Relaxed structures from a DFT study of interstitial H in amorphous Al-Sn-Zn oxide (Al:Sn:Zn = 1:2:4)

They can include metastable forms and reference structures, such as a clean host or a free molecule. Learned potentials proposed many of the starting structures, and made any amorphous part.

A periodic cell (Al10HO95Sn20Zn40, charge +1), relaxed in r2SCAN:
166
Lattice="12.6635 0 0 0 12.6635 0 0 0 12.6635" pbc="T T T"
O 5.766 7.807 0.068
O 11.605 4.291 0.191
Sn 9.663 11.863 0.225
Zn 3.544 11.813 0.435
Al 10.781 5.819 0.6
Zn 2.493 8.517 0.597
O 0.396 2.174 0.746
O 3.148 2.491 0.818
Zn 6.097 4.087 0.782
O 1.6 4.87 0.834
O 4.619 5.343 0.904
Zn 0.251 11.164 1.167
Al 8.981 3.432 1.324
O 1.835 12.232 1.264
O 9.274 5.156 1.42
Al 6.563 11.162 1.381
O 7.848 7.592 1.603
O 10.86 8.768 1.563
O 8.136 11.949 1.638
O 11.142 11.934 1.65
O 5.045 12.027 1.741
Sn 1.787 1.403 2.039
O 10.302 2.406 1.981
O 7.381 3.263 1.952
Zn 0.107 4.19 1.997
Sn 3.237 4.355 1.954
O 1.62 7.58 2.047
O 4.029 8.343 2.117
O 11.638 6.202 2.192
Sn 5.917 7.913 2.176
Sn 12.47 8.103 2.506
H 12.007 0.604 2.64
Zn 9.263 8.652 2.739
O 6.597 9.816 2.65
O 0.323 10.017 2.939
O 1.849 3.235 3.005
O 4.795 3.648 2.993
Zn 8.195 5.818 2.963
O 12.554 1.177 3.228
Al 2.904 7.62 3.281
Zn 11.325 10.994 3.423
Al 4.596 12.571 3.373
O 3.093 0.8 3.489
Zn 6.477 2.652 3.513
O 3.358 5.915 3.485
Zn 8.688 12.281 3.486
O 9.548 10.364 3.635
O 6.356 6.513 3.651
O 12.032 4.107 3.804
Sn 10.689 2.593 3.945
O 9.379 7.087 3.893
O 5.884 0.927 4.043
Sn 10.924 5.805 4.121
O 9.455 4.282 4.233
O 12.186 7.511 4.357
Al 6.418 10.162 4.448
O 9.295 1.192 4.495
O 2.599 8.841 4.506
O 4.832 11.179 4.512
Zn 2.748 2.481 4.633
Sn 4.888 4.956 4.556
Zn 1.196 10.321 4.769
O 7.447 11.57 4.843
O 5.296 8.796 4.875
O 6.529 3.875 5.05
O 12.28 11.507 5.08
Zn 0.121 0.658 5.19
Al 3.831 9.786 5.421
Zn 9.301 10.242 5.54
O 3.667 3.796 5.592
O 7.599 9.197 5.698
O 11.405 1.988 5.822
Zn 8.183 4.355 5.816
Sn 6.466 7.439 5.844
Sn 6.258 0.15 5.891
O 1.682 1.436 5.927
O 2.631 11.049 5.983
O 4.855 6.284 6.106
O 11.015 6.051 6.171
O 1.375 6.648 6.202
O 7.958 6.246 6.287
Sn 12.393 7.803 6.356
O 10.646 8.96 6.354
Zn 9.464 7.413 6.543
Zn 2.991 0.165 6.589
O 9.824 11.822 6.649
Sn 9.654 1.268 6.661
Zn 3.152 6.99 6.712
O 4.711 1.055 6.753
Zn 11.629 10.89 6.849
O 7.637 1.129 6.977
O 0.5 9.603 6.958
Zn 4.433 3.006 7.132
O 9.329 3.359 7.098
O 3.682 8.9 7.101
Zn 10.984 4.39 7.218
O 5.822 11.242 7.199
Zn 1.032 2.464 7.428
Zn 7.242 9.954 7.619
Zn 0.944 5.691 7.829
Zn 2.242 10.155 7.781
O 0.046 4.017 7.943
O 6.496 8.049 7.9
O 2.711 3.166 8.088
O 12.412 7.282 8.338
O 9.172 7.673 8.517
Zn 6.712 1.764 8.603
Zn 4.799 8.655 8.618
Zn 9.645 11.747 8.649
O 3.283 12.064 8.582
O 10.304 0.947 8.661
O 0.87 0.968 8.713
O 2.665 6.123 8.716
Al 5.048 11.785 8.729
O 5.398 3.246 8.769
Zn 8.935 4.08 9.005
Al 7.587 7.153 9.016
Zn 12.458 9.302 9.045
O 11.591 11.204 8.951
O 7.406 5.447 9.224
O 8.228 10.615 9.166
O 10.583 4.962 9.32
Zn 10.766 6.851 9.313
O 6.082 0.229 9.553
Sn 2.962 4.287 9.629
O 1.719 9.379 9.567
O 5.301 10.296 9.701
Sn 11.945 0.406 9.885
O 7.819 2.82 9.87
Zn 12.172 4.03 9.88
Sn 2.418 0.583 10.005
Zn 2.482 7.63 9.955
Zn 9.188 9.234 10.129
Sn 6.299 4.163 10.336
O 11.08 8.589 10.256
O 4.458 7.852 10.357
O 7.548 8.043 10.61
Zn 7.107 11.608 10.595
O 12.141 2.33 10.732
O 2.776 2.483 10.719
O 4.46 4.937 10.721
O 1.219 4.744 10.802
O 0.946 12.213 10.903
Zn 1.542 10.399 11.205
O 3.785 0.112 11.431
Zn 7.821 1.795 11.539
Sn 5.122 9.363 11.489
O 8.304 12.637 11.637
O 11.004 0.337 11.818
O 6.028 2.743 11.901
O 2.38 7.084 11.876
Zn 4.342 1.88 11.997
O 7.035 5.223 12.015
Zn 4.33 6.41 11.982
O 9.743 10.062 12.022
Zn 1.552 3.099 12.146
Al 1.075 5.933 12.182
O 9.792 7.004 12.235
Sn 11.231 8.641 12.236
Sn 7.793 7.006 12.313
O 3.326 9.973 12.272
O 9.266 2.773 12.373
O 12.248 6.825 12.425
O 6.39 10.61 12.362
Sn 11.218 2.291 12.556
O 0.351 9.64 12.579

A periodic cell (Al10HO95Sn20Zn40, charge +1), relaxed in HSE06:
166
Lattice="12.6635 0 0 0 12.6635 0 0 0 12.6635" pbc="T T T"
O 5.762 7.811 0.066
O 11.595 4.282 0.21
Sn 9.671 11.859 0.227
Zn 3.545 11.815 0.443
Al 10.78 5.814 0.614
Zn 2.515 8.497 0.606
O 0.392 2.161 0.739
O 3.137 2.49 0.822
Zn 6.104 4.079 0.759
O 1.595 4.864 0.846
O 4.595 5.298 0.871
Zn 0.254 11.154 1.175
Al 8.992 3.43 1.34
O 1.835 12.237 1.264
O 9.267 5.156 1.426
Al 6.567 11.16 1.383
O 7.841 7.603 1.582
O 10.878 8.748 1.566
O 8.143 11.931 1.635
O 11.14 11.932 1.642
O 5.056 12.027 1.747
O 7.382 3.25 1.935
Sn 1.788 1.4 2.038
O 10.309 2.414 2.009
Zn 0.098 4.174 2.009
Sn 3.232 4.347 1.953
O 1.62 7.585 2.06
O 4.037 8.328 2.116
O 11.64 6.197 2.201
Sn 5.924 7.928 2.165
Sn 12.475 8.092 2.514
H 12.035 0.608 2.626
Zn 9.275 8.658 2.732
O 6.591 9.815 2.656
O 0.319 9.999 2.945
O 1.85 3.231 2.998
O 4.786 3.658 2.99
Zn 8.187 5.838 2.963
O 12.6 1.161 3.206
Al 2.913 7.617 3.282
Zn 11.335 10.998 3.423
Al 4.607 12.573 3.376
O 3.107 0.806 3.472
Zn 6.464 2.657 3.503
O 3.361 5.91 3.473
Zn 8.675 12.28 3.489
O 6.343 6.54 3.627
O 9.555 10.372 3.636
O 12.009 4.107 3.816
O 9.388 7.087 3.88
Sn 10.651 2.617 3.964
O 5.894 0.923 4.051
Sn 10.919 5.809 4.119
O 9.449 4.297 4.238
O 12.175 7.508 4.356
O 9.283 1.202 4.502
Sn 4.885 4.961 4.545
O 2.616 8.834 4.507
Al 6.412 10.166 4.456
O 4.831 11.181 4.516
Zn 2.756 2.482 4.63
Zn 1.197 10.314 4.78
O 7.436 11.568 4.849
O 5.3 8.807 4.892
O 6.534 3.91 5.013
O 12.295 11.526 5.073
Zn 0.129 0.685 5.167
Al 3.834 9.787 5.427
Zn 9.297 10.235 5.533
O 3.691 3.793 5.585
O 7.591 9.2 5.713
O 11.387 1.985 5.801
Zn 8.175 4.365 5.821
Sn 6.259 0.146 5.896
O 1.692 1.439 5.934
Sn 6.454 7.451 5.853
O 2.641 11.041 5.996
O 4.848 6.298 6.076
O 11.007 6.051 6.159
O 1.357 6.659 6.2
O 7.939 6.263 6.268
Sn 12.375 7.801 6.345
O 10.644 8.957 6.349
Zn 9.457 7.411 6.546
Zn 2.999 0.16 6.602
O 9.83 11.825 6.636
O 4.718 1.053 6.736
Sn 9.655 1.26 6.652
Zn 3.139 6.998 6.69
Zn 11.637 10.893 6.827
O 0.497 9.591 6.912
O 7.649 1.106 6.971
Zn 4.445 3.008 7.139
O 9.331 3.349 7.088
O 3.684 8.892 7.109
Zn 10.99 4.387 7.214
O 5.821 11.252 7.212
Zn 1.069 2.474 7.444
Zn 7.232 9.957 7.636
Zn 0.93 5.71 7.826
Zn 2.227 10.121 7.767
O 0.054 4.021 7.943
O 6.492 8.041 7.907
O 2.734 3.212 8.101
O 12.387 7.302 8.319
O 9.163 7.667 8.515
O 10.323 0.939 8.641
Zn 6.752 1.745 8.614
Zn 4.805 8.66 8.629
Zn 9.663 11.736 8.63
O 3.294 12.1 8.603
O 0.875 0.99 8.74
O 5.473 3.235 8.73
O 2.632 6.133 8.737
Al 5.05 11.792 8.744
O 11.607 11.21 8.94
Zn 8.935 4.078 8.994
Al 7.587 7.144 9.017
Zn 12.437 9.297 9.044
O 7.408 5.443 9.22
O 8.245 10.611 9.173
O 10.585 4.96 9.302
Zn 10.757 6.852 9.309
O 6.099 0.219 9.562
Sn 2.923 4.313 9.649
O 1.696 9.38 9.561
O 5.294 10.299 9.715
Sn 11.945 0.411 9.882
O 7.84 2.823 9.889
Zn 12.164 4.019 9.872
Sn 2.412 0.588 10.021
Zn 2.47 7.637 9.977
Zn 9.181 9.224 10.148
Sn 6.303 4.15 10.313
O 11.072 8.58 10.275
O 4.445 7.869 10.369
O 7.561 8.02 10.616
Zn 7.121 11.603 10.605
O 12.11 2.325 10.729
O 2.76 2.492 10.713
O 4.469 4.936 10.667
O 1.207 4.746 10.818
O 0.94 12.216 10.891
Zn 1.528 10.399 11.205
O 3.768 0.128 11.441
Sn 5.107 9.368 11.499
Zn 7.83 1.798 11.555
O 8.302 12.633 11.667
O 10.997 0.339 11.812
O 6.022 2.749 11.876
O 2.379 7.069 11.889
Zn 4.331 1.895 11.993
O 7.019 5.235 11.995
Zn 4.346 6.39 11.963
O 9.756 10.06 12.041
Zn 1.556 3.105 12.165
Al 1.069 5.93 12.203
O 9.79 6.998 12.25
Sn 11.23 8.633 12.246
Sn 7.796 6.995 12.313
O 3.324 9.972 12.276
O 9.282 2.753 12.403
O 12.243 6.82 12.435
O 6.377 10.599 12.371
Sn 11.223 2.286 12.555
O 0.333 9.64 12.571

A periodic cell (Al10HO95Sn20Zn40, net moment 1 μB), relaxed in r2SCAN:
166
Lattice="12.6635 0 0 0 12.6635 0 0 0 12.6635" pbc="T T T"
O 5.769 7.811 0.075
O 11.62 4.287 0.213
Sn 9.632 11.838 0.194
Zn 3.508 11.858 0.491
Al 10.79 5.815 0.587
Zn 2.47 8.534 0.606
O 0.379 2.179 0.83
Zn 6.138 4.091 0.769
O 1.63 4.874 0.847
O 3.124 2.46 0.873
O 4.632 5.308 0.899
Zn 0.241 11.201 1.111
O 1.813 12.254 1.333
Al 9.005 3.42 1.363
O 9.283 5.15 1.422
Al 6.56 11.179 1.407
O 11.11 11.851 1.543
O 7.86 7.609 1.605
O 10.867 8.763 1.559
O 8.139 11.951 1.653
O 5.04 12.037 1.774
O 10.332 2.379 1.964
O 7.393 3.255 1.957
Zn 0.133 4.243 1.986
Sn 3.263 4.306 1.959
O 1.624 7.586 2.063
O 4.041 8.348 2.122
Sn 1.633 1.377 2.222
O 11.644 6.209 2.182
Sn 5.932 7.932 2.183
Sn 12.468 8.111 2.521
O 6.609 9.828 2.669
Zn 9.304 8.661 2.769
Zn 8.205 5.836 2.938
O 0.338 10.028 2.899
O 4.822 3.647 3.019
O 1.895 3.26 3.062
Al 2.921 7.612 3.284
Zn 11.373 11.152 3.341
Al 4.59 12.582 3.404
O 12.612 1.21 3.486
Zn 6.49 2.655 3.518
O 3.394 5.918 3.494
Zn 8.754 12.248 3.502
O 3.076 0.782 3.564
O 6.378 6.53 3.651
O 9.629 10.369 3.661
O 12.112 4.12 3.791
Sn 10.932 2.455 3.881
O 9.402 7.061 3.881
O 5.877 0.945 4.066
Sn 10.935 5.758 4.104
O 9.551 4.183 4.221
O 12.213 7.485 4.362
O 9.494 1.107 4.51
O 2.63 8.85 4.504
Al 6.456 10.171 4.468
O 4.852 11.186 4.54
Sn 4.922 4.97 4.566
Zn 2.79 2.504 4.669
Zn 1.257 10.329 4.671
O 7.468 11.591 4.837
O 5.331 8.808 4.901
O 6.575 3.893 5.035
O 12.336 11.463 5.005
Zn 0.201 0.637 5.334
Al 3.86 9.783 5.443
O 3.726 3.807 5.628
Zn 9.453 10.169 5.565
O 7.648 9.213 5.686
Zn 8.262 4.324 5.767
Sn 6.516 7.446 5.847
Sn 6.277 0.145 5.896
O 11.446 2.144 5.93
O 1.77 1.492 6.018
O 2.637 11.041 5.995
O 4.893 6.302 6.116
O 11.069 5.931 6.154
O 1.402 6.663 6.243
O 7.978 6.212 6.272
Sn 12.403 7.799 6.359
O 10.638 8.831 6.367
Zn 3.031 0.152 6.619
Zn 9.523 7.276 6.599
Sn 9.698 1.256 6.657
O 9.914 11.795 6.665
O 4.748 1.043 6.793
Zn 3.186 6.962 6.767
Zn 11.143 4.077 6.872
Zn 11.829 11.132 6.91
H 0.074 0.009 6.995
O 7.685 1.104 6.96
O 0.457 9.615 7.035
O 9.338 3.349 7.132
O 3.703 8.899 7.121
Zn 4.47 3.01 7.17
O 5.845 11.227 7.202
Zn 1.089 2.498 7.52
Zn 7.304 9.961 7.586
Zn 2.239 10.127 7.776
Zn 0.918 5.691 7.863
O 6.535 8.059 7.9
O 0.015 4.016 8.013
O 2.752 3.243 8.12
O 12.395 7.256 8.338
O 9.2 7.635 8.547
Zn 6.803 1.764 8.601
Zn 4.849 8.688 8.628
O 3.31 12.076 8.615
O 10.345 0.949 8.667
O 2.656 6.142 8.74
Zn 9.696 11.74 8.659
Al 5.079 11.801 8.725
O 0.92 1.004 8.793
O 5.472 3.215 8.766
Zn 9.036 4.104 8.997
Al 7.604 7.146 9.028
Zn 12.46 9.277 9.035
O 11.63 11.226 9.029
O 8.266 10.609 9.148
O 7.427 5.444 9.207
Zn 10.79 6.8 9.364
O 6.128 0.237 9.535
O 1.731 9.381 9.572
Sn 2.956 4.321 9.691
O 10.537 4.984 9.713
O 5.335 10.325 9.73
Sn 11.971 0.429 9.939
O 7.884 2.833 9.871
Zn 12.14 4.037 9.95
Zn 2.501 7.644 9.975
Sn 2.47 0.582 10.067
Zn 9.213 9.211 10.108
Sn 6.345 4.157 10.321
O 11.107 8.583 10.258
O 4.468 7.887 10.362
O 7.555 8.045 10.611
Zn 7.113 11.581 10.573
O 4.511 4.968 10.696
O 12.213 2.327 10.808
O 2.807 2.494 10.757
O 1.237 4.744 10.831
O 0.983 12.229 10.962
Zn 1.548 10.398 11.2
O 3.836 0.123 11.484
Zn 7.848 1.802 11.532
Sn 5.109 9.388 11.518
O 8.276 12.627 11.63
O 10.972 0.348 11.8
O 6.049 2.748 11.894
O 2.406 7.086 11.894
O 7.049 5.239 12.012
Zn 4.359 6.407 11.998
O 9.723 10.034 11.993
Zn 4.352 1.908 12.081
Zn 1.565 3.045 12.209
Al 1.097 5.934 12.198
Sn 11.239 8.64 12.237
Sn 7.808 7.019 12.315
O 9.803 7.018 12.254
O 3.319 10 12.301
O 9.269 2.768 12.402
O 12.265 6.823 12.421
O 6.392 10.608 12.396
Sn 11.219 2.279 12.608
O 0.368 9.63 12.572

A periodic cell (Al10HO95Sn20Zn40, net moment 1 μB), relaxed in HSE06:
166
Lattice="12.6635 0 0 0 12.6635 0 0 0 12.6635" pbc="T T T"
O 5.765 7.825 0.068
O 11.632 4.298 0.189
Sn 9.632 11.83 0.237
Zn 3.489 11.826 0.532
Al 10.795 5.821 0.582
Zn 2.514 8.503 0.619
Zn 6.153 4.099 0.743
O 0.391 2.184 0.783
O 3.127 2.478 0.881
O 1.636 4.882 0.853
O 4.625 5.283 0.892
Zn 0.21 11.176 1.195
Al 9.01 3.435 1.349
O 1.78 12.266 1.317
O 9.285 5.161 1.415
Al 6.546 11.169 1.4
O 7.85 7.615 1.588
O 10.884 8.742 1.561
O 11.078 11.84 1.605
O 8.115 11.941 1.65
O 5.035 12.024 1.779
O 10.338 2.407 1.948
O 7.398 3.255 1.937
Zn 0.13 4.268 1.994
Sn 3.263 4.315 1.969
O 1.615 7.597 2.075
O 4.035 8.33 2.117
Sn 1.629 1.392 2.19
O 11.652 6.201 2.174
Sn 5.926 7.929 2.17
Sn 12.469 8.115 2.537
O 6.585 9.817 2.659
Zn 9.312 8.674 2.752
Zn 8.195 5.873 2.919
O 4.797 3.636 3.037
O 0.304 10.015 2.989
O 1.895 3.259 3.05
Al 2.919 7.607 3.287
O 12.587 1.251 3.382
Zn 11.386 11.187 3.448
Al 4.593 12.576 3.403
O 3.079 0.784 3.534
Zn 6.486 2.659 3.503
O 3.393 5.911 3.488
Zn 8.744 12.25 3.485
O 6.36 6.537 3.632
O 9.629 10.379 3.654
O 12.099 4.124 3.797
Sn 10.917 2.469 3.862
O 9.412 7.067 3.866
O 5.888 0.931 4.054
Sn 10.919 5.752 4.083
O 9.556 4.182 4.218
O 12.203 7.444 4.35
O 9.497 1.115 4.495
O 2.627 8.823 4.516
Al 6.419 10.166 4.454
O 4.83 11.174 4.53
Zn 2.829 2.482 4.639
Sn 4.912 4.957 4.567
Zn 1.187 10.281 4.814
O 7.45 11.572 4.817
O 5.315 8.797 4.889
O 6.565 3.897 5.023
O 12.34 11.571 5.137
Zn 0.227 0.719 5.21
Al 3.85 9.762 5.434
Zn 9.331 10.181 5.529
O 3.706 3.808 5.635
O 7.599 9.208 5.694
Zn 8.254 4.336 5.757
Sn 6.49 7.441 5.839
Sn 6.306 0.149 5.884
O 11.461 2.121 5.912
O 1.78 1.445 6.026
O 2.668 11.019 6.047
O 11.043 5.957 6.141
O 4.884 6.29 6.097
O 7.968 6.236 6.238
O 1.37 6.592 6.252
Sn 12.384 7.731 6.326
O 10.656 8.896 6.348
Zn 3.113 0.134 6.566
Sn 9.708 1.25 6.629
Zn 9.508 7.317 6.585
O 9.843 11.788 6.641
O 4.78 1.065 6.738
Zn 3.159 6.934 6.718
O 0.523 9.532 6.816
Zn 11.637 10.828 6.809
O 7.698 1.109 6.94
Zn 11.134 4.093 6.869
O 9.348 3.341 7.11
O 3.71 8.844 7.107
Zn 4.486 3.013 7.168
O 5.841 11.253 7.202
Zn 1.147 2.638 7.369
Zn 7.263 9.956 7.617
Zn 2.216 10.001 7.735
Zn 0.89 5.743 7.933
O 6.524 8.043 7.896
H 0.916 0.253 8.047
O 0.026 4.035 7.994
O 2.781 3.182 8.18
O 12.361 7.318 8.326
O 9.189 7.644 8.521
Zn 6.829 1.754 8.6
Zn 4.844 8.668 8.63
Zn 9.688 11.712 8.614
O 3.331 12.192 8.629
O 10.339 0.913 8.655
O 0.846 0.99 8.665
O 5.518 3.219 8.739
Al 5.085 11.814 8.73
O 2.639 6.132 8.764
O 11.679 11.207 8.916
Zn 9.029 4.105 8.975
Al 7.607 7.14 9.016
Zn 12.431 9.274 9.055
O 7.428 5.442 9.196
O 8.255 10.608 9.166
Zn 10.76 6.819 9.372
O 6.139 0.233 9.544
O 10.556 4.985 9.642
O 1.698 9.376 9.551
Sn 2.943 4.329 9.7
O 5.285 10.324 9.716
O 7.894 2.837 9.873
Zn 12.131 4.016 9.941
Sn 11.88 0.39 9.973
Zn 2.5 7.647 10.001
Sn 2.546 0.599 10.124
Zn 9.179 9.221 10.154
Sn 6.353 4.151 10.302
O 11.072 8.592 10.279
O 4.459 7.89 10.371
O 7.565 8.023 10.606
Zn 7.13 11.605 10.601
O 4.514 4.949 10.673
O 12.181 2.284 10.755
O 2.783 2.491 10.762
O 1.231 4.738 10.836
O 0.989 12.252 10.835
Zn 1.527 10.405 11.202
Zn 7.871 1.812 11.537
Sn 5.091 9.399 11.512
O 3.854 0.132 11.55
O 8.307 12.638 11.658
O 10.988 0.335 11.851
O 6.058 2.756 11.876
O 2.406 7.069 11.902
O 7.035 5.256 11.987
Zn 4.381 6.391 11.987
O 9.722 10.039 12.028
Zn 4.377 1.913 12.133
Zn 1.59 3.09 12.234
Al 1.086 5.933 12.206
Sn 11.233 8.644 12.249
Sn 7.81 7.016 12.312
O 9.801 7.017 12.253
O 3.302 9.994 12.289
O 9.293 2.791 12.39
O 12.263 6.833 12.41
O 6.376 10.614 12.383
Sn 11.23 2.293 12.601
O 0.326 9.673 12.561

A periodic cell (Al10HO95Sn20Zn40, charge -1), relaxed in r2SCAN:
166
Lattice="12.6635 0 0 0 12.6635 0 0 0 12.6635" pbc="T T T"
O 5.765 7.807 0.067
O 11.611 4.288 0.221
Sn 9.632 11.832 0.188
Zn 3.506 11.865 0.505
Al 10.781 5.814 0.587
Zn 2.417 8.55 0.587
O 0.375 2.188 0.843
Zn 6.136 4.104 0.772
O 1.628 4.862 0.836
O 3.122 2.459 0.893
O 4.617 5.307 0.887
Zn 0.258 11.189 1.076
O 1.813 12.262 1.341
Al 9 3.426 1.366
O 9.271 5.156 1.415
Al 6.565 11.178 1.412
O 10.863 8.735 1.549
O 11.118 11.818 1.521
O 7.859 7.614 1.597
O 8.146 11.947 1.656
O 5.048 12.041 1.781
O 10.321 2.378 1.968
O 7.389 3.266 1.963
Zn 0.129 4.238 1.984
Sn 3.259 4.307 1.963
O 1.638 7.535 2.043
O 4.048 8.351 2.114
Sn 1.62 1.379 2.243
O 11.64 6.194 2.181
Sn 5.937 7.929 2.178
Sn 12.478 8.078 2.498
O 6.607 9.826 2.671
Zn 9.298 8.64 2.76
O 0.395 9.978 2.773
O 4.833 3.661 3.008
Zn 8.207 5.779 2.982
O 1.894 3.274 3.072
Al 2.929 7.611 3.266
Zn 11.392 11.093 3.3
Al 4.588 12.583 3.41
O 12.612 1.232 3.495
Zn 6.484 2.651 3.517
O 3.401 5.92 3.496
Zn 8.783 12.223 3.51
O 3.079 0.785 3.56
O 6.378 6.527 3.648
O 9.625 10.343 3.649
O 12.099 4.122 3.785
Sn 10.937 2.446 3.882
O 9.393 7.05 3.877
O 5.867 0.951 4.077
Sn 10.933 5.76 4.109
O 9.519 4.203 4.192
O 12.215 7.49 4.356
O 9.511 1.085 4.515
O 2.636 8.861 4.479
Al 6.459 10.17 4.468
O 4.85 11.183 4.539
Sn 4.933 4.974 4.565
Zn 1.286 10.339 4.564
Zn 2.773 2.513 4.684
O 7.463 11.594 4.826
O 5.33 8.81 4.905
O 12.382 11.395 4.893
O 6.586 3.895 5.023
Zn 0.199 0.607 5.361
Al 3.858 9.784 5.444
O 3.747 3.808 5.626
Zn 9.506 10.154 5.562
O 7.653 9.214 5.68
Zn 8.266 4.303 5.781
Sn 6.286 0.144 5.9
O 11.413 2.214 5.917
Sn 6.518 7.453 5.853
O 1.798 1.496 6.021
O 2.637 11.03 5.999
O 4.896 6.306 6.117
O 11.072 5.909 6.152
O 1.403 6.696 6.239
O 7.959 6.196 6.273
O 10.607 8.771 6.349
Sn 12.397 7.828 6.363
Zn 3.013 0.144 6.642
Zn 9.518 7.227 6.605
Sn 9.729 1.236 6.673
O 9.928 11.766 6.671
O 4.757 1.022 6.815
Zn 3.192 6.954 6.783
O 7.702 1.102 6.949
Zn 11.147 4.058 6.859
Zn 11.935 11.278 6.861
H 12.562 0.112 7.041
O 3.697 8.896 7.12
O 0.385 9.648 7.1
Zn 4.463 2.991 7.173
O 9.325 3.351 7.152
O 5.853 11.22 7.203
Zn 1.093 2.465 7.526
Zn 7.332 9.968 7.568
Zn 0.905 5.689 7.84
Zn 2.207 10.117 7.752
O 6.534 8.065 7.903
O 0.022 4.005 8.01
O 2.753 3.261 8.118
O 12.393 7.243 8.329
O 9.196 7.618 8.549
Zn 6.83 1.769 8.59
Zn 4.852 8.72 8.625
O 3.317 12.094 8.637
O 10.339 0.951 8.68
O 2.648 6.148 8.731
Zn 9.751 11.707 8.664
Al 5.085 11.819 8.717
O 5.489 3.21 8.756
O 0.958 1.067 8.889
Zn 9.041 4.104 9.001
Al 7.598 7.147 9.031
Zn 12.425 9.325 9.046
O 8.275 10.603 9.139
O 7.423 5.445 9.211
O 11.597 11.223 9.214
Zn 10.796 6.787 9.354
O 6.146 0.244 9.526
O 1.727 9.385 9.559
Sn 2.949 4.331 9.693
O 10.536 4.98 9.736
O 5.34 10.345 9.738
O 7.888 2.836 9.88
Zn 12.142 4.027 9.936
Sn 11.987 0.436 9.96
Zn 2.491 7.652 9.963
Sn 2.494 0.598 10.106
Zn 9.215 9.206 10.102
Sn 6.343 4.155 10.319
O 11.099 8.558 10.254
O 4.458 7.907 10.354
Zn 7.127 11.574 10.55
O 7.551 8.046 10.612
O 4.516 4.988 10.676
O 12.203 2.34 10.832
O 2.838 2.523 10.785
O 1.231 4.753 10.823
O 1.011 12.248 11.017
Zn 1.549 10.413 11.17
O 3.868 0.138 11.51
Zn 7.851 1.796 11.531
Sn 5.102 9.396 11.523
O 8.262 12.619 11.638
O 10.96 0.369 11.82
O 6.054 2.756 11.901
O 2.4 7.087 11.882
O 7.044 5.242 12.011
Zn 4.353 6.417 11.991
O 9.714 10.024 11.992
Zn 4.359 1.925 12.114
Zn 1.561 3.043 12.215
Al 1.095 5.932 12.195
O 9.802 7.011 12.244
Sn 11.236 8.637 12.23
Sn 7.808 7.018 12.315
O 3.313 10.007 12.305
O 9.257 2.774 12.407
O 12.265 6.82 12.431
O 6.393 10.602 12.406
O 0.378 9.61 12.532
Sn 11.209 2.284 12.62
